We ran PBEsol on ordered PbS0.4Se0.4Te0.2 (#119) (remark: doubtful: the cell's symmetry or starting geometry may have kept it from a lower structure) and found that its mh* (harmonic average over directions) is 0.502 m0.
When CuInO2 (#166) (cell parameters taken from CuRhO2) is calculated with PBE (remark: doubtful), the mh* (harmonic average over directions) is 1.008 m0.
We ran PBEsol on NaLiSe2 (P-6m2) (remark: doubtful: the gap is so narrow that the bands may be inverted) and found that its mh* (harmonic average over directions) is 0.923 m0.
When alpha-NaVO3 (#15) is calculated with PBE, the mh* (harmonic average over directions) is 6.055 m0.
We ran PBEsol on 2H delafossite AgAlO2 (+1.5% equibiaxial strain in (0001)) (remark: doubtful) and found that its mh* (harmonic average over directions) is 2.540 m0.
We ran SCAN on Na2PbO2 (#15) and found that its mh* (harmonic average over directions) is 5.416 m0.
When cubic perovskite NaTaO3 (under +4.5% shear between [110] and [001]) is calculated with vdW-DF-C09 (remark: doubtful), the mh* (harmonic average over directions) is 1.601 m0.
When ordered Ge0.2Si0.8 (#160) (+0.75% equibiaxial strain in (0001)) is calculated with GFN1-xTB (tight binding), the mh* (harmonic average over directions) is 0.288 m0, the strain energy per atom is 1.359 meV/atom and the mean in-plane stress σ∥ (positive = tensile) is 1.274 GPa.